Simulation summary

At the r2SCAN meta-GGA level, a (100)-oriented surface of LaPdSb2 (space group P4/nmm, No. 129) (9.0 Å thick film) (remark: doubtful: it includes the strain energy of another functional's geometry) shows a surface formation energy of 0.8 J m-2.
At the DFT (PBEsol) level, a (001)-oriented surface of CCaO3 (space group P-1, No. 2) (12.5 Å thick film) shows a surface formation energy of 0.4 J m-2. Experiment gives CCaO3 (R-3c) a surface energy of 0.23 J/m² (experimental).
At the DFT (PBEsol) level, a (010)-oriented surface of AsMoP (space group Cmc21, No. 36) (5.7 Å thick film) shows a surface formation energy of 1.2 J m-2.
According to SevenNet-l3i5+D3(BJ) (machine-learned potential), a (100)-oriented surface of ordered BeSn0.5Ge0.5P2 (space group I-4, No. 82) (7.9 Å thick film) (remark: doubtful: the cells may differ in a second way, such as a distortion that only some of them made, so their differences needn't come from the stated change) has a surface formation energy of 1.1 J m-2.